Ti(CH₃CH(CH₃)O)4/SiH₄ thermal ALD of TiSi₂ on Si/Ti-terminated C54-TiSi₂(131) (a < b < c setting), doses: 10 Pa for 2 s then 100 Pa for 10 s, with 5 s purges | a mean-field microkinetic model on rev-vdW-DF2 (worse than guessing on published processes) (remark: this model missed its lab check; growth from the precursor alone may be false; the model has no sink for the precursor's carbon, so any that stays limits growth; saturation is unsure, as dense layers rebuild the surface; no growth of TiSi2, with solid SiC favoured; that may be false, as this functional puts deposition too far uphill) | net Si gain per ALD cycle at a substrate temperature of 400 °C 0.00 atoms/nm² | net Ti gain per ALD cycle at a substrate temperature of 400 °C 0.00 atoms/nm²